Formula	System	Functional	Remark	Removal energy (at the easiest site found, with any ligands taken from the surface) [eV]
I-covered Ru(10-10) at a coverage of 2.2 I atoms/nm², starting from the clean surface	removal of one surface atom as Ru(g), 0.92 nm² surface cell	rev-vdW-DF2//r2SCAN+rVV10	not checked against measurements; an upper bound; its electronic state is in doubt; r2SCAN+rVV10's magnetism here may be an artefact	8.25
mixed H/Br-terminated Ge(110), made from the one-H-per-top-Ge-atom surface by replacing 4.4 H per nm² with Br	removal of one surface atom as GeBr2(g), 1.36 nm² surface cell	RPBE//r2SCAN+rVV10	not checked against measurements; an upper bound	1.40
fluorinated anatase TiO2 (001) surface (4.7 terminal F/nm²) with 6.2 HF/nm² adsorbed	removal of one surface atom as H2O(g), 1.28 nm² surface cell	r2SCAN+rVV10	not checked against measurements; a rebuilt layer, which a real surface needn't reach; an upper bound	0.97
S-covered Cu(100) at a coverage of 11.8 S atoms/nm², starting from the clean surface	removal of one surface atom as Cu(g), 1.01 nm² surface cell	r2SCAN+rVV10	not checked against measurements; a rebuilt layer, which a real surface needn't reach; an upper bound	4.44
Br-covered Ag(111) at a coverage of 6.9 Br atoms/nm², starting from the clean surface	removal of one surface atom as Ag(g), 0.86 nm² surface cell	r2SCAN+rVV10	not checked against measurements; a rebuilt layer, which a real surface needn't reach; an upper bound	3.16
rearranged form of bare C54-TiSi2(001), after adsorbing 7.7 Cl per nm²	removal of one surface atom as TiCl(g), 1.57 nm² cell	rev-vdW-DF2//r2SCAN+rVV10	not checked against measurements; a rebuilt layer, which a real surface needn't reach; an upper bound	5.65
initially pristine wurtzite ZnO(10-10) with HCl adsorbed at 3.0 nm⁻²	removal of one surface atom as H2O(g), 1.34 nm² surface cell	HSE06//r2SCAN+rVV10	not checked against measurements; an upper bound	3.01
initially bare rutile GeO2(110), after adsorbing 3.7 HF per nm²	removal of one surface atom as H2O(g), 1.07 nm² cell	r2SCAN+rVV10	not checked against measurements; an upper bound; sensitive to the slab's thickness	3.33
tetragonal SrTiO3(001) with TiO2 termination, initially bare, after uptake of 2.5 HF/nm²	removal of one surface atom as H2O(g), 1.21 nm² surface cell	HSE06//r2SCAN+rVV10	not checked against measurements; a rebuilt layer, which a real surface needn't reach; an upper bound	1.19
asymmetric-dimer Si0.5Ge0.5(100)-p(2×2) dosed from the pristine state to 8.2 adsorbed H per nm²	removal of one surface atom as SiH4(g), 1.23 nm² surface cell	rev-vdW-DF2//r2SCAN+rVV10	not checked against measurements; a rebuilt layer, which a real surface needn't reach; an upper bound; one random arrangement of the alloy	3.30
F-covered W(100) at a coverage of 5.0 F atoms/nm², starting from the clean surface	removal of one surface atom as WF4(g), 0.80 nm² surface cell	r2SCAN+rVV10	not checked against measurements; an upper bound; r2SCAN+rVV10's magnetism here may be an artefact	8.64
initially bare GaN(10-10), after replacing 3.0 N per nm² by 3 F each	removal of one surface atom as GaF3(g), 0.99 nm² cell	HSE06//r2SCAN+rVV10	not checked against measurements; an upper bound	3.17